At the r2SCAN level, Ga₃GeMn₄Ni₈ (R-3m) shows a distance between the nearest manganese and nickel atoms of 2.49 Å, a distance between the nearest nickel and gallium atoms of 2.49 Å and a distance between the nearest nickel and germanium atoms of 2.49 Å.

At the r2SCAN level, Ba₃Mg (Cmcm) shows a distance between the nearest barium and magnesium atoms of 3.92 Å.

According to r2SCAN, Sr2CaPd9 (R-3m) has a closest Pd–Pd contact distance of 2.70 Å, a distance between the nearest strontium and palladium atoms of 3.11 Å and a distance between the nearest calcium and palladium atoms of 3.12 Å.

According to r2SCAN, Co₂La₃Y (C2/m) has a distance between the nearest lanthanum and cobalt atoms of 2.47 Å and a distance between the nearest yttrium and cobalt atoms of 2.73 Å.

According to r2SCAN+rVV10, Cs₂SSe₂Sn (C2/m) has a distance between the nearest tin and selenium atoms of 2.47 Å, a distance between the nearest tin and sulfur atoms of 2.49 Å and a distance between the nearest cesium and selenium atoms of 3.47 Å.

According to r2SCAN, Ac₂K₂O₁₀Ti₃ (I4/mmm) has a distance between the nearest titanium and oxygen atoms of 1.73 Å, a distance between the nearest actinium and oxygen atoms of 2.62 Å and a distance between the nearest potassium and oxygen atoms of 2.75 Å.

According to r2SCAN, CaY5 (Cm) has a closest Y–Y contact distance of 3.57 Å and a distance between the nearest calcium and yttrium atoms of 3.60 Å.

At the r2SCAN level, Ru₄TaV₃ (R-3m) shows a distance between the nearest vanadium and ruthenium atoms of 2.54 Å and a distance between the nearest tantalum and ruthenium atoms of 2.60 Å.

According to r2SCAN, GaInO₆Zn₃ (Cm) has a distance between the nearest gallium and oxygen atoms of 1.81 Å, a distance between the nearest zinc and oxygen atoms of 1.93 Å and a distance between the nearest indium and oxygen atoms of 2.17 Å.

According to r2SCAN+rVV10, C10H18CaCl2N2O4 (P21/c) has a distance between the nearest nitrogen and hydrogen atoms of 1.03 Å, a distance between the nearest carbon and hydrogen atoms of 1.09 Å, a distance between the nearest carbon and oxygen atoms of 1.25 Å, a distance between the nearest hydrogen and chlorine atoms of 2.18 Å and a distance between the nearest calcium and oxygen atoms of 2.30 Å.

According to r2SCAN+rVV10, Cl₆Fr₂HgPd (I4/mmm) has a distance between the nearest palladium and chlorine atoms of 2.33 Å, a distance between the nearest mercury and chlorine atoms of 2.35 Å and a distance between the nearest francium and chlorine atoms of 3.73 Å.

At the r2SCAN level, CeNiB4 (I4/mmm) shows a closest B–B contact distance of 1.70 Å, a distance between the nearest nickel and boron atoms of 2.10 Å and a distance between the nearest cerium and boron atoms of 2.81 Å.